{"compound": "Ba2Zr7O16 (barium zirconium oxide)", "space_group": "R-3, no. 148", "method": "Boltzmann equation in the hybrid HSE06", "ratio of coherences' conductivity κ_C to total lattice thermal conductivity at 300 K (Boltzmann equation, HSE06) [%]": 14.72, "highest-to-lowest directional ratio of lattice thermal conductivity κ_l at 300 K obtained by solving the BTE with HSE06": 1.31, "lattice thermal conductivity along the least conductive direction at 300 K (BTE, HSE06) [W/(m·K)]": 4.32, "average phonon linewidth as a percentage of frequency at 300 K from a BTE calculation at the HSE06 level [%]": 2.69, "HSE06-BTE ⟨κ_l⟩ at 300 K [W/(m·K)]": 4.77, "isotropically averaged κ_ph for 20 nm grains at 300 K at the HSE06 level [W/(m·K)]": 2.25}
{"compound": "mercury indium sulfide", "space_group": "Fd-3m, no. 227", "method": "HSE06", "theoretical energy band gap [eV]": 1.42, "expt.": "band gap = 2.0 eV (spinel)"}
{"compound": "kawazulite (Bi2SeTe2)", "method": "strained cells' stresses (r2SCAN+D4)", "input longitudinal modulus for the AMSET calculation [GPa]": 50}
{"compound": "Sc2FeSi2 (scandium iron silicide)", "space_group": "C2/m, no. 12", "method": "r2SCAN, from the optical spectrum", "plasma frequency of the Drude term [eV]": 1.22}